## (110) Ag₂RhMg₃ surface (P4/mmm, #123), 11.2 Å film
PBEsol results
electronic density of states near the Fermi level (within about 0.2 eV): 0.386 states/eV per atom

## CeSbTe, (001) film, about 9 Å thick, with Se for the outermost Te
PBEsol results
electronic density of states near the Fermi level (within about 0.2 eV): 3.086 states/eV per atom
spin polarization near E_F: 88.91 %
highest spin moment of any atom: 0.717 Bohr magnetons